Relaxed structures from a DFT study of interstitial Zr at the 30° Shockley partial in Si (Fd-3m)

They can include metastable forms and reference structures, such as a clean host or a free molecule. Learned potentials proposed many of the starting structures, and made any amorphous part.

The defect in the dipole's cell (Si576Zr, charge +2), relaxed in r2SCAN:
577
Lattice="20.5541 -18.8822 0.9265 19.5229 18.8822 -0.7957 0 0 15.3992" pbc="T T T"
Si 11.994 9.032 -0.32
Si 27.567 9.821 -0.266
Si 25.378 6.671 -0.17
Si 25.362 9.02 -0.183
Si 14.236 9.805 -0.205
Si 14.272 12.173 -0.185
Si 16.548 3.532 -0.082
Si 23.217 3.533 -0.061
Si 16.499 5.888 -0.15
Si 23.169 5.884 -0.12
Si 18.725 6.666 -0.12
Si 18.71 9.021 -0.136
Si 20.933 9.805 -0.132
Si 20.946 12.161 -0.104
Si 16.516 12.945 -0.113
Si 23.164 12.948 -0.131
Si 23.201 15.304 -0.065
Si 21.011 2.741 -0.039
Si 16.613 15.3 -0.016
Si 18.84 16.106 -0.005
Si 12.378 -0.411 0.141
Si 18.907 -0.398 0.087
Si 14.549 0.39 0.07
Si 21.11 0.388 0.071
Si 12.42 -2.778 0.266
Si 25.711 -2.738 0.292
Si 28.069 -6.677 0.415
Si 10.288 -6.036 0.434
Si 10.284 -3.728 0.435
Si 30.317 -5.896 0.51
Si 30.262 -3.523 0.5
Si 8.05 -6.729 0.554
Si 5.883 -2.773 0.67
Si 32.613 -2.749 0.845
Si 5.956 -0.392 0.847
Si 3.792 0.41 0.937
Si 39.566 -0.408 1.061
Si 37.378 0.408 1.113
Si 4.067 2.764 1.16
Si 6.335 3.529 1.242
Si 32.767 -0.364 1.261
Si 6.376 5.893 1.319
Si 33.103 3.617 1.43
Si 33.13 5.956 1.472
Si 8.625 6.644 1.52
Si 30.896 2.88 1.649
Si 28.698 6.708 1.603
Si 28.688 9.049 1.627
Si 10.875 9.827 1.582
Si 9.188 -0.625 1.715
Si 10.949 2.695 1.681
Si 13.135 5.881 1.681
Si 26.499 5.9 1.744
Si 15.361 9.028 1.736
Si 13.172 3.517 1.763
Si 26.533 3.549 1.805
Si 19.841 5.88 1.815
Si 15.367 6.666 1.759
Si 22.057 6.664 1.806
Si 22.039 9.016 1.79
Si 17.594 9.804 1.786
Si 24.254 9.799 1.752
Si 24.258 12.147 1.776
Si 17.618 12.161 1.815
Si 19.846 12.949 1.83
Si 17.675 2.744 1.867
Si 24.336 2.748 1.866
Si 19.891 3.527 1.875
Si 19.912 15.305 1.91
Si 22.131 16.106 1.888
Si 15.592 -0.399 2.045
Si 22.24 -0.401 2
Si 28.798 -0.37 1.981
Si 11.247 0.368 2.038
Si 17.796 0.392 2.01
Si 24.435 0.396 1.983
Si 17.972 -16.108 2.09
Si 20.198 -15.315 2.073
Si 20.24 -12.959 2.147
Si 20.16 -3.538 2.12
Si 15.719 -2.753 2.13
Si 22.372 -2.752 2.134
Si 15.821 -12.156 2.199
Si 22.471 -12.178 2.166
Si 15.819 -9.807 2.226
Si 22.482 -9.82 2.197
Si 18.035 -9.026 2.191
Si 24.715 -9.044 2.247
Si 18.009 -6.674 2.18
Si 24.697 -6.682 2.228
Si 13.568 -5.907 2.241
Si 20.225 -5.892 2.173
Si 13.523 -3.553 2.192
Si 26.875 -3.535 2.237
Si 11.386 -9.068 2.344
Si 26.929 -5.896 2.312
Si 9.172 -2.884 2.327
Si 29.091 -2.692 2.334
Si 30.855 0.629 2.281
Si 29.197 -9.857 2.407
Si 11.374 -6.729 2.368
Si 31.45 -6.675 2.479
Si 6.946 -5.958 2.499
Si 6.965 -3.62 2.546
Si 33.7 -5.921 2.651
Si 7.26 0.365 2.696
Si 33.768 -3.557 2.765
Si 36.034 -2.769 2.813
Si 2.726 -0.407 2.856
Si 0.537 0.403 2.904
Si 36.289 -0.415 3.017
Si 34.126 0.397 3.106
Si 7.479 2.706 3.15
Si 34.198 2.778 3.297
Si 32.023 6.72 3.419
Si 9.748 3.432 3.538
Si 29.782 3.72 3.544
Si 9.752 5.824 3.479
Si 29.784 6.028 3.542
Si 11.994 9.026 3.537
Si 11.987 6.646 3.58
Si 14.231 9.81 3.646
Si 27.583 9.806 3.582
Si 14.315 2.738 3.731
Si 27.644 2.773 3.727
Si 16.494 5.883 3.701
Si 23.178 5.885 3.729
Si 18.721 6.663 3.732
Si 25.388 6.677 3.677
Si 18.711 9.019 3.713
Si 25.368 9.026 3.667
Si 20.934 9.804 3.718
Si 14.26 12.18 3.671
Si 20.953 12.161 3.743
Si 23.174 12.948 3.717
Si 16.502 12.951 3.737
Si 21.018 2.744 3.81
Si 16.541 3.525 3.771
Si 23.224 3.533 3.787
Si 16.556 15.309 3.821
Si 23.229 15.306 3.783
Si 18.797 16.107 3.836
Si 18.941 -0.395 3.931
Si 25.508 -0.398 3.938
Si 21.14 0.392 3.92
Si 27.679 0.407 3.881
Si 21.281 -16.113 3.991
Si 16.887 -15.309 4.036
Si 23.523 -15.32 4.018
Si 19.043 -2.749 4.034
Si 12.225 -0.428 4.048
Si 14.437 0.388 3.953
Si 16.917 -12.953 4.105
Si 23.576 -12.962 4.094
Si 19.137 -12.171 4.081
Si 19.141 -9.814 4.113
Si 21.365 -9.034 4.119
Si 21.342 -6.678 4.106
Si 16.898 -5.892 4.106
Si 23.566 -5.9 4.137
Si 16.838 -3.54 4.055
Si 23.506 -3.545 4.075
Si 12.414 -2.774 4.123
Si 25.723 -2.745 4.122
Si 25.818 -12.189 4.161
Si 12.506 -9.831 4.241
Si 25.839 -9.822 4.185
Si 14.711 -9.028 4.161
Si 14.689 -6.679 4.155
Si 28.08 -9.045 4.303
Si 28.084 -6.665 4.26
Si 10.245 -5.916 4.29
Si 10.225 -3.555 4.299
Si 30.335 -3.461 4.304
Si 8.048 -6.729 4.405
Si 30.321 -5.847 4.356
Si 5.928 -2.793 4.515
Si 6.139 -0.431 4.634
Si 32.617 -2.73 4.655
Si 3.934 0.393 4.739
Si 30.924 0.615 4.736
Si 39.499 -0.407 4.942
Si 32.981 -0.401 4.994
Si 37.307 0.403 5.002
Si 4.088 2.756 4.999
Si 6.35 3.52 5.075
Si 33.129 3.62 5.244
Si 6.385 5.888 5.16
Si 33.14 5.958 5.316
Si 30.93 2.872 5.371
Si 8.63 6.645 5.365
Si 10.872 9.84 5.431
Si 10.921 2.681 5.547
Si 13.126 5.87 5.537
Si 28.693 6.723 5.506
Si 28.687 9.059 5.504
Si 13.156 3.502 5.62
Si 26.532 3.553 5.648
Si 26.496 5.904 5.599
Si 15.36 6.659 5.609
Si 15.359 9.021 5.581
Si 22.039 9.015 5.64
Si 17.592 9.802 5.632
Si 24.255 9.795 5.604
Si 24.254 12.143 5.631
Si 28.982 -0.355 5.723
Si 17.681 2.746 5.715
Si 24.337 2.749 5.72
Si 19.896 3.528 5.724
Si 19.844 5.881 5.664
Si 22.06 6.664 5.654
Si 17.62 12.16 5.656
Si 19.848 12.95 5.673
Si 19.904 15.307 5.739
Si 22.131 16.108 5.721
Si 17.823 0.395 5.837
Si 17.96 -16.112 5.945
Si 20.188 -15.315 5.928
Si 15.628 -0.399 5.853
Si 22.237 -0.401 5.87
Si 24.431 0.397 5.856
Si 20.237 -12.958 5.999
Si 15.827 -12.151 6.044
Si 22.467 -12.173 6.018
Si 22.483 -9.814 6.047
Si 18.037 -9.023 6.042
Si 18.009 -6.672 6.034
Si 20.225 -5.89 6.025
Si 13.529 -3.555 6.042
Si 20.162 -3.537 5.969
Si 15.725 -2.753 5.973
Si 22.375 -2.753 5.978
Si 11.088 0.348 5.988
Si 15.821 -9.803 6.077
Si 24.717 -9.035 6.097
Si 24.707 -6.673 6.075
Si 13.574 -5.907 6.084
Si 26.902 -3.515 6.071
Si 29.136 -2.688 6.147
Si 11.386 -9.065 6.17
Si 11.378 -6.729 6.17
Si 26.94 -5.881 6.152
Si 29.199 -9.855 6.254
Si 31.444 -6.659 6.32
Si 9.147 -2.875 6.306
Si 6.94 -5.963 6.354
Si 6.949 -3.625 6.426
Si 33.691 -5.906 6.511
Si 33.741 -3.541 6.584
Si 2.789 -0.405 6.647
Si 7.093 0.395 6.65
Si 36.002 -2.766 6.675
Si 0.599 0.402 6.704
Si 36.176 -0.403 6.913
Si 9.142 -0.622 6.961
Si 33.979 0.432 6.985
Si 7.449 2.725 7.021
Si 34.169 2.793 7.147
Si 9.745 5.832 7.333
Si 32.028 6.724 7.262
Si 9.732 3.443 7.394
Si 29.844 3.552 7.373
Si 29.83 5.912 7.384
Si 11.982 6.652 7.432
Si 11.991 9.034 7.384
Si 27.568 9.821 7.436
Si 25.382 6.669 7.532
Si 25.364 9.018 7.52
Si 14.235 9.801 7.493
Si 14.272 12.166 7.502
Si 14.328 2.737 7.577
Si 27.655 2.774 7.564
Si 16.547 3.533 7.619
Si 23.223 3.531 7.638
Si 16.499 5.889 7.55
Si 23.172 5.883 7.582
Si 18.724 6.667 7.58
Si 18.71 9.023 7.563
Si 20.932 9.806 7.568
Si 20.944 12.162 7.594
Si 16.511 12.947 7.58
Si 23.163 12.948 7.568
Si 16.578 15.305 7.649
Si 23.198 15.305 7.633
Si 25.629 -0.391 7.75
Si 27.837 0.432 7.654
Si 21.016 2.741 7.662
Si 18.818 16.107 7.679
Si 21.297 -16.113 7.831
Si 12.376 -0.411 7.842
Si 18.916 -0.396 7.793
Si 14.547 0.39 7.772
Si 21.124 0.389 7.78
Si 16.87 -15.31 7.888
Si 23.536 -15.321 7.857
Si 23.583 -12.962 7.937
Si 19.135 -12.17 7.932
Si 16.834 -3.535 7.907
Si 23.514 -3.536 7.915
Si 19.04 -2.749 7.883
Si 16.913 -12.953 7.956
Si 25.825 -12.193 8.005
Si 19.144 -9.813 7.962
Si 25.842 -9.824 8.031
Si 14.707 -9.03 8.012
Si 21.368 -9.031 7.969
Si 14.68 -6.68 8.008
Si 21.349 -6.674 7.955
Si 16.89 -5.889 7.958
Si 23.575 -5.892 7.983
Si 12.421 -2.778 7.967
Si 25.734 -2.741 7.95
Si 12.493 -9.813 8.09
Si 28.081 -9.041 8.15
Si 28.082 -6.661 8.105
Si 10.289 -6.036 8.135
Si 10.284 -3.728 8.137
Si 30.316 -5.837 8.204
Si 30.309 -3.448 8.154
Si 8.05 -6.729 8.256
Si 5.881 -2.774 8.37
Si 32.584 -2.722 8.489
Si 5.953 -0.392 8.547
Si 3.789 0.411 8.636
Si 39.581 -0.409 8.751
Si 37.4 0.403 8.785
Si 32.838 -0.385 8.895
Si 4.067 2.766 8.859
Si 6.335 3.531 8.942
Si 6.377 5.897 9.018
Si 33.117 3.626 9.107
Si 33.136 5.962 9.166
Si 8.626 6.65 9.22
Si 30.913 2.882 9.336
Si 28.701 6.713 9.311
Si 28.689 9.053 9.333
Si 10.873 9.846 9.283
Si 9.185 -0.625 9.416
Si 10.949 2.695 9.381
Si 13.135 5.881 9.381
Si 26.506 5.896 9.446
Si 15.361 9.029 9.434
Si 13.171 3.517 9.464
Si 26.546 3.542 9.5
Si 19.841 5.881 9.514
Si 15.366 6.667 9.46
Si 22.058 6.664 9.505
Si 22.039 9.017 9.489
Si 17.593 9.806 9.484
Si 24.254 9.799 9.452
Si 24.257 12.147 9.475
Si 17.616 12.165 9.51
Si 19.844 12.952 9.528
Si 17.676 2.745 9.566
Si 24.349 2.748 9.564
Si 19.893 3.527 9.574
Si 19.898 15.308 9.598
Si 22.121 16.107 9.582
Si 15.592 -0.399 9.745
Si 22.287 -0.397 9.699
Si 28.84 -0.356 9.657
Si 11.244 0.368 9.738
Si 17.796 0.392 9.709
Si 24.502 0.397 9.672
Si 17.979 -16.11 9.779
Si 20.202 -15.314 9.77
Si 20.244 -12.957 9.845
Si 20.167 -3.533 9.816
Si 15.721 -2.753 9.83
Si 22.383 -2.749 9.819
Si 15.826 -12.15 9.896
Si 22.473 -12.175 9.865
Si 15.822 -9.803 9.925
Si 22.485 -9.816 9.896
Si 18.038 -9.022 9.89
Si 24.718 -9.038 9.944
Si 18.012 -6.67 9.879
Si 24.704 -6.677 9.924
Si 13.569 -5.906 9.942
Si 20.229 -5.887 9.871
Si 13.524 -3.553 9.893
Si 26.872 -3.525 9.909
Si 30.932 0.608 9.879
Si 11.387 -9.066 10.046
Si 26.935 -5.885 10.001
Si 9.17 -2.885 10.027
Si 29.079 -2.681 9.994
Si 29.199 -9.848 10.103
Si 11.375 -6.728 10.07
Si 31.448 -6.648 10.162
Si 6.944 -5.958 10.199
Si 6.963 -3.619 10.245
Si 33.709 -5.936 10.347
Si 33.784 -3.574 10.345
Si 7.257 0.366 10.395
Si 36.044 -2.776 10.513
Si 2.724 -0.406 10.557
Si 0.535 0.403 10.604
Si 36.348 -0.425 10.703
Si 34.215 0.44 10.657
Si 7.478 2.707 10.85
Si 34.219 2.804 10.976
Si 32.03 6.717 11.116
Si 9.748 3.433 11.237
Si 29.795 3.708 11.236
Si 9.752 5.825 11.177
Si 29.794 6.02 11.244
Si 11.994 9.03 11.23
Si 11.987 6.648 11.278
Si 14.233 9.809 11.348
Si 27.582 9.808 11.284
Si 14.315 2.737 11.43
Si 27.655 2.779 11.434
Si 16.494 5.883 11.401
Si 23.179 5.884 11.427
Si 18.72 6.664 11.43
Si 25.389 6.674 11.375
Si 18.71 9.021 11.411
Si 25.368 9.024 11.366
Si 20.933 9.806 11.417
Si 14.267 12.179 11.368
Si 20.951 12.163 11.442
Si 16.508 12.949 11.44
Si 23.172 12.95 11.416
Si 21.021 2.743 11.507
Si 16.54 3.526 11.47
Si 23.228 3.53 11.483
Si 16.568 15.306 11.521
Si 23.222 15.307 11.478
Si 18.805 16.107 11.538
Si 18.949 -0.395 11.624
Si 21.152 0.391 11.607
Si 27.774 0.414 11.603
Si 21.282 -16.111 11.689
Si 16.906 -15.299 11.728
Si 23.525 -15.317 11.718
Si 19.048 -2.748 11.731
Si 12.224 -0.429 11.747
Si 25.57 -0.381 11.656
Si 14.435 0.387 11.651
Si 23.579 -12.957 11.793
Si 16.924 -12.945 11.802
Si 19.144 -12.165 11.78
Si 19.145 -9.81 11.812
Si 21.369 -9.03 11.817
Si 21.344 -6.674 11.805
Si 16.9 -5.891 11.805
Si 23.571 -5.895 11.832
Si 16.842 -3.539 11.755
Si 23.498 -3.539 11.769
Si 12.413 -2.775 11.823
Si 25.714 -2.732 11.788
Si 25.823 -12.181 11.861
Si 12.509 -9.833 11.942
Si 25.846 -9.81 11.883
Si 14.713 -9.029 11.861
Si 14.69 -6.68 11.855
Si 28.09 -9.026 12
Si 28.102 -6.636 11.95
Si 10.244 -5.916 11.991
Si 10.224 -3.555 11.999
Si 30.293 -3.384 11.965
Si 8.047 -6.728 12.107
Si 30.348 -5.795 12.053
Si 5.923 -2.792 12.212
Si 32.831 -2.791 12.322
Si 6.136 -0.43 12.335
Si 30.997 0.567 12.306
Si 3.93 0.394 12.441
Si 33.203 -0.309 12.595
Si 39.501 -0.407 12.65
Si 37.309 0.406 12.706
Si 4.087 2.758 12.699
Si 6.349 3.522 12.775
Si 33.123 3.59 12.935
Si 6.387 5.891 12.859
Si 33.133 5.937 13.014
Si 30.921 2.815 13.058
Si 8.633 6.648 13.063
Si 10.877 9.843 13.125
Si 10.921 2.681 13.246
Si 13.126 5.869 13.234
Si 28.695 6.715 13.204
Si 28.688 9.054 13.203
Si 13.157 3.501 13.318
Si 26.495 5.902 13.299
Si 15.361 6.659 13.309
Si 15.36 9.022 13.283
Si 22.038 9.015 13.337
Si 17.594 9.801 13.333
Si 24.253 9.796 13.301
Si 24.253 12.144 13.329
Si 17.68 2.746 13.412
Si 24.333 2.75 13.421
Si 19.895 3.528 13.42
Si 26.529 3.55 13.351
Si 19.843 5.881 13.361
Si 22.059 6.664 13.351
Si 17.622 12.159 13.359
Si 19.85 12.95 13.375
Si 19.909 15.307 13.444
Si 22.134 16.108 13.422
Si 15.628 -0.4 13.549
Si 17.823 0.393 13.529
Si 24.429 0.397 13.548
Si 17.96 -16.108 13.644
Si 20.19 -15.315 13.629
Si 22.234 -0.401 13.562
Si 29.006 -0.313 13.575
Si 20.237 -12.958 13.699
Si 15.822 -12.163 13.743
Si 22.468 -12.173 13.718
Si 22.482 -9.814 13.746
Si 18.034 -9.028 13.742
Si 18.007 -6.675 13.733
Si 20.224 -5.892 13.724
Si 13.53 -3.556 13.741
Si 20.161 -3.538 13.67
Si 15.726 -2.754 13.671
Si 22.374 -2.752 13.679
Si 11.089 0.349 13.687
Si 15.817 -9.811 13.776
Si 24.718 -9.039 13.796
Si 24.698 -6.676 13.775
Si 13.574 -5.909 13.784
Si 26.785 -3.541 13.773
Si 29.01 -2.77 13.831
Si 11.386 -9.069 13.87
Si 11.378 -6.732 13.87
Si 26.942 -5.903 13.852
Si 29.202 -9.848 13.95
Si 31.453 -6.651 14.007
Si 9.145 -2.874 14.005
Zr 31.396 -1.578 14.029
Si 6.938 -5.961 14.054
Si 6.946 -3.624 14.124
Si 33.7 -5.912 14.214
Si 33.85 -3.545 14.314
Si 7.094 0.395 14.349
Si 36.076 -2.762 14.412
Si 2.785 -0.405 14.351
Si 0.593 0.401 14.414
Si 36.181 -0.404 14.628
Si 9.143 -0.622 14.66
Si 33.974 0.438 14.738
Si 7.45 2.725 14.72
Si 34.155 2.804 14.864
Si 9.745 5.832 15.031
Si 32.023 6.708 14.962
Si 9.733 3.443 15.093
Si 29.836 3.517 15.07
Si 29.827 5.887 15.078
Si 11.983 6.65 15.128
Si 14.329 2.737 15.276
Si 27.636 2.769 15.273
Si 27.746 0.422 15.42
Si 21.294 -16.113 15.533
Si 25.556 -0.395 15.475
Si 16.869 -15.317 15.591
Si 23.534 -15.323 15.558
Si 23.581 -12.964 15.637
Si 19.132 -12.174 15.633
Si 16.832 -3.538 15.606
Si 23.495 -3.543 15.627
Si 19.038 -2.751 15.583
Si 16.907 -12.958 15.657
Si 25.823 -12.197 15.705
Si 19.141 -9.817 15.662
Si 25.838 -9.829 15.732
Si 14.703 -9.037 15.711
Si 21.365 -9.035 15.669
Si 14.678 -6.686 15.707
Si 21.344 -6.679 15.655
Si 16.888 -5.893 15.657
Si 23.57 -5.898 15.687
Si 12.49 -9.825 15.788
Si 28.077 -9.055 15.851
